{"formula": "tetragonal GePt3Y", "sg": "No. 99", "xc": "DFT-PBEsol", "resistivity times mean free path, ρλ (in the basal plane) [10⁻¹⁶ Ω m²]": 16.49, "resistivity times mean free path, ρλ (along c) [10⁻¹⁶ Ω m²]": 10.96, "Poisson's ratio (Hill average)": 0.324, "longitudinal speed of sound in a polycrystal [km/s]": 3.846, "transverse speed of sound in a polycrystal [km/s]": 1.962, "elastic Debye temperature [K]": 248.3}
{"formula": "TiZr3", "sg": "Pm-3m", "xc": "DFT-PBEsol", "resistivity times mean free path, ρλ (in the basal plane) [10⁻¹⁶ Ω m²]": 5.931, "resistivity times mean free path, ρλ (along c) [10⁻¹⁶ Ω m²]": 5.948}
{"formula": "rhombohedral CGa3", "sg": "No. 166", "case": "cell parameters taken from Al3C", "xc": "DFT-r2SCAN", "resistivity times mean free path, ρλ (in the basal plane) [10⁻¹⁶ Ω m²]": 8.357, "resistivity times mean free path, ρλ (along c) [10⁻¹⁶ Ω m²]": 11.32}
{"formula": "LuScTe", "sg": "P4/nmm", "xc": "DFT-PBEsol", "resistivity times mean free path, ρλ (in the basal plane) [10⁻¹⁶ Ω m²]": 15.45, "resistivity times mean free path, ρλ (along c) [10⁻¹⁶ Ω m²]": 20.45, "Poisson's ratio (Hill average)": 0.302, "longitudinal speed of sound in a polycrystal [km/s]": 3.838, "transverse speed of sound in a polycrystal [km/s]": 2.044, "elastic Debye temperature [K]": 238.9}
{"formula": "hexagonal ScSe", "sg": "No. 187", "xc": "rev-vdW-DF2", "resistivity times mean free path, ρλ (in the basal plane) [10⁻¹⁶ Ω m²]": 9.408, "resistivity times mean free path, ρλ (along c) [10⁻¹⁶ Ω m²]": 13.41}
{"formula": "Ru2AuAl3", "sg": "P4/mmm", "xc": "DFT-PBEsol", "resistivity times mean free path, ρλ (in the basal plane) [10⁻¹⁶ Ω m²]": 12.52, "resistivity times mean free path, ρλ (along c) [10⁻¹⁶ Ω m²]": 24.72, "Poisson's ratio (Hill average)": 0.279, "longitudinal speed of sound in a polycrystal [km/s]": 5.818, "transverse speed of sound in a polycrystal [km/s]": 3.223, "elastic Debye temperature [K]": 444.2}
{"formula": "hcp Au", "sg": "P63/mmc", "case": "started as hcp", "xc": "DFT-r2SCAN", "resistivity times mean free path, ρλ (in the basal plane) [10⁻¹⁶ Ω m²]": 8.219, "resistivity times mean free path, ρλ (along c) [10⁻¹⁶ Ω m²]": 8.944}
{"formula": "tetragonal MgTaTi", "sg": "No. 129", "xc": "DFT-PBEsol", "resistivity times mean free path, ρλ (in the basal plane) [10⁻¹⁶ Ω m²]": 10.94, "resistivity times mean free path, ρλ (along c) [10⁻¹⁶ Ω m²]": 16.32, "Poisson's ratio (Hill average)": 0.265, "longitudinal speed of sound in a polycrystal [km/s]": 4.416, "transverse speed of sound in a polycrystal [km/s]": 2.497, "elastic Debye temperature [K]": 310.6}
{"formula": "AgGa", "sg": "R-3m", "xc": "LDA (VWN)", "resistivity times mean free path, ρλ (in the basal plane) [10⁻¹⁶ Ω m²]": 6.420, "resistivity times mean free path, ρλ (along c) [10⁻¹⁶ Ω m²]": 10.26}
{"formula": "Au2Cu", "sg": "I4/mmm", "xc": "BEEF-vdW", "resistivity times mean free path, ρλ (in the basal plane) [10⁻¹⁶ Ω m²]": 8.333, "resistivity times mean free path, ρλ (along c) [10⁻¹⁶ Ω m²]": 9.275}
{"formula": "tetragonal AgMg4Ti", "sg": "No. 123", "xc": "DFT-PBEsol", "resistivity times mean free path, ρλ (in the basal plane) [10⁻¹⁶ Ω m²]": 11.19, "resistivity times mean free path, ρλ (along c) [10⁻¹⁶ Ω m²]": 36.90, "Poisson's ratio (Hill average)": 0.255, "longitudinal speed of sound in a polycrystal [km/s]": 5.240, "transverse speed of sound in a polycrystal [km/s]": 3.006, "elastic Debye temperature [K]": 369.9}
{"formula": "MoCu2", "sg": "R-3m", "xc": "DFT-PBEsol", "resistivity times mean free path, ρλ (in the basal plane) [10⁻¹⁶ Ω m²]": 5.900, "resistivity times mean free path, ρλ (along c) [10⁻¹⁶ Ω m²]": 7.764}
{"formula": "alpha-Ca", "case": "uniaxial strain ∥ [111]: +3%", "xc": "WC", "resistivity times mean free path, ρλ (in the basal plane) [10⁻¹⁶ Ω m²]": 11.69, "resistivity times mean free path, ρλ (along c) [10⁻¹⁶ Ω m²]": 13.13}
{"formula": "VMo3", "sg": "P4/mmm", "xc": "DFT-r2SCAN", "resistivity times mean free path, ρλ (in the basal plane) [10⁻¹⁶ Ω m²]": 8.010, "resistivity times mean free path, ρλ (along c) [10⁻¹⁶ Ω m²]": 8.330}
{"formula": "tetragonal CaGe2NiSi", "sg": "No. 107", "xc": "DFT-PBEsol", "resistivity times mean free path, ρλ (in the basal plane) [10⁻¹⁶ Ω m²]": 12.83, "resistivity times mean free path, ρλ (along c) [10⁻¹⁶ Ω m²]": 17.75, "Poisson's ratio (Hill average)": 0.303, "longitudinal speed of sound in a polycrystal [km/s]": 5.348, "transverse speed of sound in a polycrystal [km/s]": 2.841, "elastic Debye temperature [K]": 366.8}
{"formula": "cubic NiSiTa", "sg": "No. 216", "case": "+2% biaxial (001) strain at constant perpendicular cell length", "xc": "DFT-PBEsol", "resistivity times mean free path, ρλ (in the basal plane) [10⁻¹⁶ Ω m²]": 9.439, "resistivity times mean free path, ρλ (along c) [10⁻¹⁶ Ω m²]": 9.360, "energy relative to the unstrained cell [meV/atom]": 15.78, "mean in-plane stress, positive in tension [GPa]": 8.175}
{"formula": "tetragonal NiPtTiZn", "sg": "No. 119", "xc": "DFT-r2SCAN", "resistivity times mean free path, ρλ (in the basal plane) [10⁻¹⁶ Ω m²]": 58.10, "resistivity times mean free path, ρλ (along c) [10⁻¹⁶ Ω m²]": 81.41}
{"formula": "hexagonal AgHfZn4", "sg": "No. 191", "xc": "DFT-PBEsol", "resistivity times mean free path, ρλ (in the basal plane) [10⁻¹⁶ Ω m²]": 13.64, "resistivity times mean free path, ρλ (along c) [10⁻¹⁶ Ω m²]": 8.438, "Poisson's ratio (Hill average)": 0.304, "longitudinal speed of sound in a polycrystal [km/s]": 4.283, "transverse speed of sound in a polycrystal [km/s]": 2.274, "elastic Debye temperature [K]": 303.1}
{"formula": "HfAu2Ga", "sg": "P4/mmm", "xc": "DFT-PBEsol", "resistivity times mean free path, ρλ (in the basal plane) [10⁻¹⁶ Ω m²]": 7.170, "resistivity times mean free path, ρλ (along c) [10⁻¹⁶ Ω m²]": 15.02}
{"formula": "Zr2PtPdAl2", "sg": "P-6m2", "xc": "DFT-PBEsol", "resistivity times mean free path, ρλ (in the basal plane) [10⁻¹⁶ Ω m²]": 22.68, "resistivity times mean free path, ρλ (along c) [10⁻¹⁶ Ω m²]": 5.217, "Poisson's ratio (Hill average)": 0.345, "longitudinal speed of sound in a polycrystal [km/s]": 4.939, "transverse speed of sound in a polycrystal [km/s]": 2.403, "elastic Debye temperature [K]": 313.8}
{"formula": "hexagonal NNb2Ru", "sg": "No. 187", "xc": "DFT-r2SCAN", "resistivity times mean free path, ρλ (in the basal plane) [10⁻¹⁶ Ω m²]": 6.322, "resistivity times mean free path, ρλ (along c) [10⁻¹⁶ Ω m²]": 15.22}
{"formula": "tetragonal Au2In", "sg": "No. 139", "xc": "DFT-r2SCAN", "resistivity times mean free path, ρλ (in the basal plane) [10⁻¹⁶ Ω m²]": 9.024, "resistivity times mean free path, ρλ (along c) [10⁻¹⁶ Ω m²]": 9.900}
{"formula": "Y2AgCu", "sg": "P4/mmm", "xc": "DFT-r2SCAN", "resistivity times mean free path, ρλ (in the basal plane) [10⁻¹⁶ Ω m²]": 12.30, "resistivity times mean free path, ρλ (along c) [10⁻¹⁶ Ω m²]": 12.03}
{"formula": "BaCa2Y", "sg": "P4/mmm", "xc": "DFT-r2SCAN", "resistivity times mean free path, ρλ (in the basal plane) [10⁻¹⁶ Ω m²]": 24.33, "resistivity times mean free path, ρλ (along c) [10⁻¹⁶ Ω m²]": 39.69}
{"formula": "rhombohedral Sc2SeSn", "sg": "No. 166", "xc": "DFT-PBEsol", "resistivity times mean free path, ρλ (in the basal plane) [10⁻¹⁶ Ω m²]": 15.62, "resistivity times mean free path, ρλ (along c) [10⁻¹⁶ Ω m²]": 24.93}
{"formula": "tetragonal GeZn2Zr", "sg": "No. 139", "xc": "DFT-r2SCAN", "resistivity times mean free path, ρλ (in the basal plane) [10⁻¹⁶ Ω m²]": 13.37, "resistivity times mean free path, ρλ (along c) [10⁻¹⁶ Ω m²]": 14.16}
{"formula": "fluorite-type CoSi2", "case": "biaxial ε_∥ = +1%, (111) plane", "xc": "DFT (LDA)", "resistivity times mean free path, ρλ (in the basal plane) [10⁻¹⁶ Ω m²]": 9.298, "resistivity times mean free path, ρλ (along c) [10⁻¹⁶ Ω m²]": 9.148, "energy relative to the unstrained cell [meV/atom]": 2.910, "mean in-plane stress, positive in tension [GPa]": 3.708}
{"formula": "tetragonal BaLaNa2", "sg": "No. 123", "case": "cell parameters taken from BaCa2La", "xc": "DFT-r2SCAN", "resistivity times mean free path, ρλ (in the basal plane) [10⁻¹⁶ Ω m²]": 14.29, "resistivity times mean free path, ρλ (along c) [10⁻¹⁶ Ω m²]": 30.98}
{"formula": "MgNi2Al", "sg": "P4/mmm", "xc": "r2SCAN+rVV10", "resistivity times mean free path, ρλ (in the basal plane) [10⁻¹⁶ Ω m²]": 7.953, "resistivity times mean free path, ρλ (along c) [10⁻¹⁶ Ω m²]": 8.426}
{"formula": "Nb2AlC", "sg": "R3m", "xc": "DFT-r2SCAN", "resistivity times mean free path, ρλ (in the basal plane) [10⁻¹⁶ Ω m²]": 9.774, "resistivity times mean free path, ρλ (along c) [10⁻¹⁶ Ω m²]": 45.33}
{"formula": "RuPdP", "sg": "P4/nmm", "xc": "DFT-PBEsol", "resistivity times mean free path, ρλ (in the basal plane) [10⁻¹⁶ Ω m²]": 9.518, "resistivity times mean free path, ρλ (along c) [10⁻¹⁶ Ω m²]": 11.53, "Poisson's ratio (Hill average)": 0.419}
{"formula": "hexagonal Ga3Pt2Y", "sg": "No. 191", "xc": "DFT-PBEsol", "resistivity times mean free path, ρλ (in the basal plane) [10⁻¹⁶ Ω m²]": 13.13, "resistivity times mean free path, ρλ (along c) [10⁻¹⁶ Ω m²]": 13.83, "Poisson's ratio (Hill average)": 0.311, "longitudinal speed of sound in a polycrystal [km/s]": 4.494, "transverse speed of sound in a polycrystal [km/s]": 2.352, "elastic Debye temperature [K]": 303.6}